DFT results

SevenNet-0 (machine-learned potential) run on Ba₂AuZn₃ in Fmmm, neutral Ba monovacancy (VBa) (next to 4 Au and 8 Zn), 36-atom supercell, referenced to the pure elements finished: defect formation enthalpy ΔHf = 2.2 eV
r2SCAN meta-GGA run on Zn4AuP7 in P1, close pair finished: computed max. energy gap near EF = 0.646 eV, computed energy gap between occupied and unoccupied states = 0.646 eV
rVV10 run on Zr3S2Se3Te in Cm, sheet, 1 layer finished: E_f = -1.3 eV per atom
r2SCAN meta-GGA run on HfZr₃S₆ in C2/m, Se replacing S (SeS) (site 2 of 2), substituted fraction x = 1/18 (remark: doubtful: the cells may differ in a second way, such as a distortion that only some of them made, so their differences needn't come from the stated change) finished: substitutional energy = 0.4 eV